Computed values

TM predicts that a Fe atom occupying a Zn lattice site in Ba2ZnO3 [C2/c] (1 in every 4 substituted) has a net spin moment of the cell of 3.996 μB and a largest spin moment on one atom of 3.334 μB.
DFT-PBEsol gives ordered Hf0.5Zr0.5N [P6_3/mmc] a volume of 11.6 Å³/atom.
DFT-PBEsol gives Mg2In5Bi [Pbam] a formation energy of -0.05 eV/atom.
DFT-r2SCAN predicts that an Au atom occupying a Zn lattice site (10-fold site) in ZrCu2Zn10 [P-1] (1 in every 20 substituted) has a substitution energy of -0.15 eV.
DFT-HSE06 gives TiCoAl4 [Amm2] a density of states within about 0.2 eV of the Fermi level of 0.409 states/eV per atom.
DFT-r2SCAN gives ZrIrSi [Pnma] a density of states within about 0.4 eV of the Fermi level of 0.501 states/eV per atom, a shear modulus (Hill average) of 120.1 GPa, a Young's modulus (Hill average) of 303.7 GPa, a Poisson's ratio (Hill average) of 0.265, a longitudinal speed of sound in a polycrystal of 5.907 km/s and a transverse speed of sound in a polycrystal of 3.341 km/s.
DFT-HSE06 predicts that an Ag atom occupying a Co lattice site in C15 TiCo2 (1 in every 16 substituted) has a substitution energy of 1.28 eV.
DFT-HSE06 gives As substituting for Ir in VIr3 [Pm-3m] (8.33% As) a density of states within about 0.4 eV of the Fermi level of 0.375 states/eV per atom, a spin polarisation near the Fermi level of 32.29 %, a net spin moment of the cell of 2.28 μB and a largest spin moment on one atom of 1.192 μB.
r²SCAN+D3(BJ)-ATM predicts that Sr2OTe (110) [Cmcm] (d_slab = 12.2 Å) has a surface energy of 0.80 J/m2.
MS-B86bl predicts that a Cr atom occupying a Pt lattice site in A15 Nb3Pt (1 in every 8 substituted) (remark: doubtful: it includes the strain energy of another functional's geometry) has a substitution energy of 1.76 eV.
PBEsol+D3(BJ) gives an Au atom occupying a Cd lattice site (site 2 of 3) in ordered Mg0.125Cd0.875O [P3m1] (1 in every 21 substituted) (remark: doubtful: the moment doesn't fit the electron count, so bands are partly filled on this k-mesh) a net spin moment of the cell of 0.781 μB and a largest spin moment on one atom of 0.253 μB.
PET-OMat-S (machine-learned potential) predicts that a Be atom occupying a Mn lattice site in L21 MnCo2Ge (1 in every 8 substituted) has a substitution energy of 0.03 eV.